First-principles data

ωB97X-D3(BJ) gives the reactant complex of the gas-phase ligand exchange Ni(acac)2 + SiH(CH3)3 → NiH(acac) + Si(CH3)3(OC(CH3)(CHC(CH3)(O))) (triplet; acac: acetylacetonate) (remark: a ground state's spin is unsure) an entropy relative to the separated reactants at 298 K and 1 bar of -167.8 J/(mol K). DD-PBE0 on HSE06 geometries gives C on O's site next to C on O's site in α-Al2O3 (R-3c) (charge 0, spin 1, about C1 symmetry, nucleus: Al with 5 O at 1.87 to 2.02 Å and 1 C at 1.97 Å, 2.78 Å from the atom with the most spin) a ²⁷Al nuclear quadrupole coupling constant (NQCC) of -8.05 MHz and a local spin population from Voronoi analysis of 0.066 electrons. HSE06 ΔSCF gives an added F atom (bonded to 1 Si at 1.60 Å; 1.1 Å into the amorphous SiO2 from the interface at the Si face (0001) of 4H-SiC) at an O vacancy with added F (charge 0; spin moment 1 μB; 1.0 Å into the amorphous SiO2 from the interface at the Si face (0001) of 4H-SiC) in a stack of 4H-SiC with SiO2 films on its polar faces (remark: atoms' shifts narrowly missed their lab check; one small model of the interface; the mean of any spin-split line) a F 1s BE (vs. 4H-SiC VBM, calibrated to one measured line) of 685.40 eV. DFT-r2SCAN predicts that the (v_{Se} + v_{Se}) complex in ZnSe (zinc monoselenide) (most favourable atomic arrangement for each defect charge) (remark: not checked against measurements) has an Ω_rel at q = 0 of -23.1 Å3, a lower bound over defect orientations of the formation energy change per unit tensile biaxial strain in the (001) plane, defect charge 0 of 63 meV/%, a biaxial strain coefficient of the defect formation energy ((001) plane, tensile positive), highest value over all orientations, charge state 0 of 108 meV/%, a dE_f/dε for uniaxial stress ∥ [110] (ε > 0 in tension, q = 0, min. over orientations) of 18 meV/% and a rate of change of the formation energy with uniaxial-stress tensile strain along [110], q = 0, highest value over orientations of 81 meV/%. r2SCAN+rVV10 gives the removal of one surface atom as InO(g) on InP(110) surface carrying 16.3 adsorbed oxygen atoms per nm², with no adsorbates beforehand (1.47 nm² surface cell) (remark: not checked against measurements; a rebuilt layer, which a real surface needn't reach; an upper bound) an energy of removal at the most favourable site found, using surface ligands where any are needed of 8.13 eV. BEEF-vdW on rescaled rev-vdW-DF2 geometries gives one Br atom filling a single Ti vacancy 3.1 Å beneath the Si/Ti-terminated (210) facet of TiSi (unit-cell axes b < c < a, Br not retained on the lattice site) (remark: the same calculation in rev-vdW-DF2 missed its lab check on pure metals) a substitution energy ΔE_sub (Br source: HBr gas minus 0.5 H2, Ti sink: solid Ti) of 5.02 eV and an energy of the impurity at this site relative to the same kind of site 5.1 Å deep (negative means more stable here) of -1.10 eV. PBE0-D3(BJ) on r2SCAN+rVV10 geometries gives the reaction In-O + H2S → In-SH + H-O of one molecule with one In-O bond in non-crystalline InGaZnO4 (avg. over 3 typical bond sites) (remark: the same calculation in r2SCAN+rVV10 missed its lab check on reaction energies; a learned potential made the glass; the search is unsure in glasses with a metal; many such bonds gave no path; at some sites the attacked bond doesn't fully break) an overall reaction energy from the free gas molecule and guest-free glass to the product (negative if downhill) of 1.88 eV. RPBE on r2SCAN geometries predicts that Pt hopping between interstitial positions in hexagonal Ta2AlC (#194) (remark: not checked against measurements) has a migration barrier within the (001) plane of 0.56 eV, an upper bound on the barrier to 3D long-range migration, E_m of 10.51 eV and a solution energy at the highest saddle point, relative to bulk Pt of 0.46 eV. DFT-HSE06 predicts that a dangling bond on an N atom bonded to two Si, near the Si2N2O–Si(001) interface (3.2 Å into the amorphous Si2N2O from interface 2, total charge 0, reaction: N• + H2 → N-H + H) (remark: one path at one site in one model; only one step of a longer route, starting from an intermediate; not checked against measurements) has a barrier height for the reverse reaction of 0.92 eV. r2SCAN-D4//ωB97X-D3(BJ) gives the product complex of the gas-phase protolysis Nb((CH3)3CN)(N(CH3)2)3 + (CH3)2NNH2 → Nb(CH3N(CH3)NH)((CH3)3CN)(N(CH3)2)2 + HN(CH3)2 (calculated as a singlet) (remark: not checked against measurements) a relative enthalpy at 298 K (vs. separated reactants) of -59.8 kJ mol⁻¹. binary-encounter-Bethe (BEB) theory on Hartree-Fock orbitals with an ωB97M-V threshold gives gaseous FeOF (name: fluorooxoiron) (remark: not checked against measurements; its ionization threshold is unsure; a ground state's spin is unsure) a total cross section for ionization by electron impact at 12 eV of 0.109 Å², a total cross section for ionization by electron impact at 15 eV of 0.599 Å², a total cross section for ionization by electron impact at 20 eV of 1.54 Å², a total cross section for ionization by electron impact at 30 eV of 3.13 Å², a total cross section for ionization by electron impact at 50 eV of 4.76 Å² and a total cross section for ionization by electron impact at 70 eV of 5.38 Å². binary-encounter-Bethe (BEB) theory on G0W0 levels//ωB97X-D3(BJ) gives gaseous IrCl3(NH2) (name: amidotrichloroiridium) (remark: not checked against measurements) an ionization rate constant K_iz for Maxwellian electrons at T_e = 2 eV of 4.9e-16 m³/s, an ionization rate constant K_iz for Maxwellian electrons at T_e = 3 eV of 4.2e-15 m³/s, an ionization rate constant K_iz for Maxwellian electrons at T_e = 5 eV of 2.8e-14 m³/s and an ionization rate constant K_iz for Maxwellian electrons at T_e = 10 eV of 1.4e-13 m³/s.